ScV₃B₈ (space group P6/mmm), neutral vanadium-on-Sc antisite, 48-atom host supercell, chemical potentials taken from the elemental phases | SCAN+rVV10 (remark: doubtful: it includes the strain energy of another functional's geometry) | formation energy: 1.1 eV